Crystal & Symmetry & Case & Method & Remark & γ_surf [J/m²] \\
\hline
HfTa2Co2CuInSn2 & Imm2 & (010) surface, no spin & r²SCAN & may be polar & 2.1 \\
BiSc3(BO3)4 (11-23) surface & R32 & - & r²SCAN & - & 1.1 \\
Cd2ZnBeTe4 (103) surface & I-4 & - & r²SCAN & - & 0.5 \\
Bi4Sb3Te & Pm & (111) surface & RPBE & - & 0.1 \\
wurtzite AlSb (10-10) surface & - & - & r²SCAN & - & 0.6 \\
CsOsO4 (001) surface & Pbcn & - & r2SCAN+rVV10 & perhaps lowered by a distortion & 0.1 \\
Cu2ZnSiTeSe3 (221) surface & Cm & - & r²SCAN & - & 0.4 \\
Hf3Pd2CuInSn2 (11-20) surface & P3m1 & - & r²SCAN & - & 1.9 \\
NaBi3O3SICl (001) surface & P21/m & - & r2SCAN+rVV10 & - & 0.1 \\
NaSi2N3 (110) surface & Imm2 & - & r2SCAN+rVV10 & - & 1.7 \\
Sc(SH)S (01-18) surface & R3m & - & r²SCAN & - & 0.4 \\
BaSrPd4Si4 (103) surface & P4/mmm & - & r²SCAN & - & 0.8 \\
YFe4Pt2 (110) surface & P42/mnm & - & r²SCAN & - & 1.8 \\
CaAg5BeAl5Te12 & C2 & (001) surface & r²SCAN & - & 0.3 \\
KBa15Sr7GdAs16 (001) surface & P1 & - & r²SCAN & - & 0.4 \\
AlTi4N3 MAX phase (10-11) surface & - & - & r²SCAN & - & 2.1 \\
BaThSiO5 (10-1) surface & P21/c & - & r²SCAN & - & 0.5 \\
InBF4 (012) surface & Pnma & - & r2SCAN+rVV10 & - & 0.2 \\
Zr2VAl3 & Cmcm & (101) surface & r²SCAN & - & 1.9 \\
Ta3W & Immm & (011) surface & r²SCAN & - & 3.0 \\
Ti2Ru4SnGe (101) surface & I41/amd & - & r2SCAN+rVV10 & - & 2.9 \\
Zr2Si & I4/mcm & (001) surface & r2SCAN+rVV10 & - & 2.3 \\
VO2F (100) surface & Cc & - & r2SCAN+rVV10 & may be polar & 0.6 \\
Ca2AgO2Cl (0001) surface & R-3m & different surface termination & r²SCAN & may be polar & 1.9 \\